Simulation summary

Q: What does r2SCAN+rVV10 with HSE06 band edges give for a film of Ni2Ge (001) on CaF2 (111) (remark: this method failed a lab check: a barrier's change between two metals on one substrate)?
A: The electron barrier is 3.62 eV and the hole barrier is 5.88 eV.

Q: What does r2SCAN+rVV10 with HSE06 band edges give for a film of Ag (100) on SrIn2O4 (100) (remark: this method failed a lab check: a barrier's change between two metals on one substrate)?
A: The electron barrier is 1.00 eV and the hole barrier is 2.49 eV.